Computed values

formula  theory  remark  result  experiment
CaNb2O4(100) with a cubic GeTe(100) overlayer  r2SCAN+rVV10  -  W_sep 0.99 J/m^2; smallest cross-interface atomic separation 2.74 Å  -
KMgH3(110) with a CrN(100) overlayer  r2SCAN+rVV10  -  W_sep 0.95 J/m^2; smallest cross-interface atomic separation 1.70 Å; dipole potential step across the interface 0.55 eV  -
Pm-3m CuAu3(100) on Im-3m K(100)  r2SCAN+rVV10  -  W_sep 1.54 J/m^2; smallest cross-interface atomic separation 3.04 Å; Φ(CuAu3) − Φ(K) 2.75 eV  -
Pt6Si5(001) with a NbAu2(10-10) overlayer  r2SCAN+rVV10  -  W_sep 4.05 J/m^2; smallest cross-interface atomic separation 2.61 Å; Φ(NbAu2) − Φ(Pt6Si5) -1.09 eV  -
As2Te3(100) with a TaP(101) overlayer  r2SCAN+rVV10  this method failed a lab check: work of separation  W_sep 1.92 J/m^2  -
P(010) with an IrO2(100) overlayer  r2SCAN+rVV10  this method failed a lab check: work of separation  W_sep 2.57 J/m^2  -
RbTbSe2(10-14) with a Pt3Te4(0001) overlayer  r2SCAN+rVV10  this method failed a lab check: work of separation  W_sep 0.36 J/m^2  -
Ni(001) on a CaO(001) (rock salt structure) substrate  r2SCAN+rVV10  this method failed a lab check: a work of adhesion's change between two substrates  W_sep 1.14 J/m^2; adhesion work (no more than twice the surface energy of the metal) 1.14 J/m^2; angle of contact 127 °  Ni on CaO: work of adhesion 0.697 J/m² (liquid metal, sessile drop)
BAs(110) with a ZnTe(110) overlayer  r2SCAN+rVV10  -  W_sep 0.80 J/m^2; smallest cross-interface atomic separation 2.09 Å; dipole potential step across the interface -0.88 eV  -
Fm-3m Ag(100) on P42/nmc ZrO2(001)  r2SCAN+rVV10  this method failed a lab check: work of separation  W_sep 0.64 J/m^2  -
I4/mmm TiAl3(001) on P63/mmc WSe2(0001)  r2SCAN+rVV10  this method failed a lab check: work of separation  W_sep 0.81 J/m^2  -
R-3m LiPb(10-11) on I4/mmm Ba2ZrS4(001)  r2SCAN+rVV10  this method failed a lab check: work of separation  W_sep 0.87 J/m^2  -
Al3Sc(111) on a HfO2(210) (polar orthorhombic hafnia structure) substrate  r2SCAN+rVV10  this method failed its lab check  W_sep 1.40 J/m^2; adhesion work (no more than twice the surface energy of the metal) 1.40 J/m^2; angle of contact 94 °  -
TcP3(100) with a hexagonal CdS(10-10) overlayer  r2SCAN+rVV10  -  W_sep 0.70 J/m^2; smallest cross-interface atomic separation 2.13 Å; dipole potential step across the interface -0.12 eV  -
Pr2O2Se(0001) with a c-BN(110) overlayer  r2SCAN+rVV10  -  W_sep 1.72 J/m^2; smallest cross-interface atomic separation 1.50 Å; dipole potential step across the interface 2.08 eV  -
Fd-3m Co3O4(110) on R-3m SrCN2(01-12)  r2SCAN+rVV10  -  W_sep 1.19 J/m^2; smallest cross-interface atomic separation 1.91 Å; dipole potential step across the interface 1.43 eV  -
orthorhombic BaTiO3(100) with a La2O2Te(102) overlayer  r2SCAN+rVV10  -  W_sep 1.69 J/m^2; smallest cross-interface atomic separation 1.87 Å; dipole potential step across the interface -1.15 eV  -
K2SO4(001) with a trigonal Si3N4(10-10) overlayer  r2SCAN+rVV10  -  W_sep 1.65 J/m^2; smallest cross-interface atomic separation 1.74 Å; dipole potential step across the interface 2.78 eV  -
ThN(110) with a Ta5Ge3(110) overlayer  r2SCAN+rVV10  -  W_sep 3.44 J/m^2; smallest cross-interface atomic separation 2.03 Å; Φ(Ta5Ge3) − Φ(ThN) 1.10 eV  -
Cu2GeSe3(010) with a GeSe(001) overlayer  r2SCAN+rVV10  -  W_sep 0.45 J/m^2; smallest cross-interface atomic separation 2.40 Å; dipole potential step across the interface 0.03 eV  -
Pm-3m LuPd(110) on Fddd Sc2Te3(001)  r2SCAN+rVV10  this method failed a lab check: work of separation  W_sep 1.28 J/m^2  -
monoclinic Al2O3(100) with an orthorhombic BaTiO3(100) overlayer  r2SCAN+rVV10  -  W_sep 2.06 J/m^2; smallest cross-interface atomic separation 1.94 Å; dipole potential step across the interface -0.67 eV  -
Pca21 ZrO2(110) on F-43m GaSb(110)  r2SCAN+rVV10  -  W_sep 0.69 J/m^2; smallest cross-interface atomic separation 1.87 Å; dipole potential step across the interface -1.68 eV  -
Sr2B2O5(001) with a BP(110) overlayer  r2SCAN+rVV10  -  W_sep 0.86 J/m^2; smallest cross-interface atomic separation 1.49 Å; dipole potential step across the interface 2.11 eV  -
Hf(0001) on TiSi(210) (FeB structure)  r2SCAN+rVV10  this method failed its lab check  W_sep 3.44 J/m^2; adhesion work (no more than twice the surface energy of the metal) 3.44 J/m^2; angle of contact 54 °  -
cubic CuI(110) with a GaSb(110) overlayer  r2SCAN+rVV10  -  W_sep 0.82 J/m^2; min. cross-interface atomic distance 2.48 Å; potential energy step across the interfacial dipole layer 0.03 eV  -
6H SiC(0001)B with a NbSe2(0001) overlayer  r2SCAN+rVV10  this method failed a lab check: work of separation  W_sep 1.03 J/m^2  -
Os(0001) on a Ti-terminated PbTiO3(100) (tetragonal perovskite structure) substrate  r2SCAN+rVV10  this method failed a lab check: a work of adhesion's change between two substrates  W_sep 1.92 J/m^2; adhesion work (no more than twice the surface energy of the metal) 1.92 J/m^2; angle of contact 118 °  -
BeO(11-20) with a Ge2Sb2Te5(0001) overlayer  r2SCAN+rVV10  -  W_sep 0.26 J/m^2; smallest cross-interface atomic separation 3.26 Å; dipole potential step across the interface -0.05 eV  -
SrCuAs(10-10) with a Pd2Si(10-10) overlayer  r2SCAN+rVV10  this method failed a lab check: work of separation  W_sep 1.87 J/m^2  -
GaSb(110) with a BaAg5(10-10) overlayer  r2SCAN+rVV10  this method failed a lab check: work of separation  W_sep 1.42 J/m^2  -
Ag(001) on a ZrSi2(001) (C49 structure) substrate  r2SCAN+rVV10  -  W_sep 2.06 J/m^2; adhesion work (no more than twice the surface energy of the metal) 2.06 J/m^2; angle of contact 54 °; equilibrium interfacial distance d_0 1.87 Å  -